Simulation summary

Formula, Space group, Case, Functional, Remark, "Ga 2p core-electron binding energy shift ΔCEBE referenced to defect-free bulk (initial-state model, mean of 2 atoms at a distance of 1.6 Å from the defect centre) [eV]", "Zn 2p core-electron binding energy shift ΔCEBE referenced to defect-free bulk (initial-state model, mean of 4 atoms at a distance of 2.6 Å from the defect centre) [eV]"
ZnGaInO4, "P2/m, #10", "oxygen divacancy, 0 charge state, Ga and Zn arranged in ordered rows, O site with distances O–Ga 1.88–2.15 Å (×2) and O–Zn 1.97 Å (×2)", r2SCAN, "such values missed their lab check, which had only other elements", 0.26, 0.81